{"formula": "3C-Ag(111) on a spinel MgSc2S4(110) substrate", "xc": "r²SCAN+rVV10", "remark": "this method failed a lab check: work of separation", "work of separation [J m⁻²]": 0.738}